At the r²SCAN+rVV10 level, Cd(0001) bonded to TaN-ended TaN(10−11) (tungsten carbide type) shows a separation work of 1.46 J/m², an effective work of adhesion min(W_sep, 2γ_metal) of 0.919 J/m², an equilibrium contact angle of 0 deg and a film–substrate separation of 2.53 Å. At the r²SCAN+rVV10 level, Fe(110) bonded to GeO2(110) (rutile type) (remark: this method failed a lab check: a work of adhesion's change between two substrates) shows a separation work of 1.96 J/m², an effective work of adhesion min(W_sep, 2γ_metal) of 1.96 J/m² and an equilibrium contact angle of 108 deg. According to r²SCAN+rVV10, Pt(001) bonded to rhombohedral perovskite-structured LaAlO3(11−20) (remark: this method failed a lab check: a work of adhesion's change between two substrates) has a separation work of 1.44 J/m², an effective work of adhesion min(W_sep, 2γ_metal) of 1.44 J/m² and an equilibrium contact angle of 115 deg. At the r²SCAN+rVV10 with HSE06 band edges level, F-43m TiPtSn(110) on Fddd InOF(101) shows a valence band step from the substrate to the film of 3.19 eV and a conduction band step from the substrate to the film of 1.26 eV.